rev-vdW-DF2 run on RhH(PF3)4(a) → RhH(PF3)3(a) + PF3(a) on Rh(111) precovered with 5.7 × 10¹⁴ NH/cm², cell cross-section 1.57 nm^2 (remark: this method missed its lab check on clean surfaces' barriers; it binds differently on the clean surface; the clean surface's value is doubtful) finished: energy of the transition state less that on the clean surface, both relative to the gas = 0.32 eV
r2SCAN+rVV10//rev-vdW-DF2 run on the reaction CH3CH2OH* → CH2CH2OH* + H* on Ru(0001) precovered with 2.9 CH2CHCH2 per nm², 1.02 nm² cell (remark: the same calculation in rev-vdW-DF2 missed its lab check on clean surfaces' barriers; it binds differently on the clean surface) finished: energy of the transition state less that on the clean surface, both relative to the gas = 0.47 eV
r2SCAN+rVV10//rev-vdW-DF2 run on reaction Mo((CH3)3CN)2(N(CH3)2)2* → Mo((CH3)3CN)2(CH3NCH2)(N(CH3)2)* + H* on Mo(321) precovered with 3.0 N(CH3)2 per nm², cell cross-section 1.67 nm^2 (remark: the same calculation in rev-vdW-DF2 missed its lab check on clean surfaces' barriers; it binds differently on the clean surface; the clean surface's value is doubtful; further bonds break past the saddle) finished: energy of the transition state less that on the clean surface, both relative to the gas = 4.56 eV
optB88-vdW//rev-vdW-DF2 run on the reaction Ir(EtCp)(chd)* → Ir(cyclo[CH2CHCHCHCHCH])(EtCp)* + H* on Ir(111) precovered with 5.6 NH per nm², 1.61 nm² cell, chd: 1,3-cyclohexadiene (remark: the same calculation in rev-vdW-DF2 missed its lab check on clean surfaces' barriers; counts from the reactant's rearranged layer; the search may have missed a lower arrangement of the layer; it binds differently on the clean surface) finished: energy of the transition state less that on the clean surface, both relative to the gas = 1.00 eV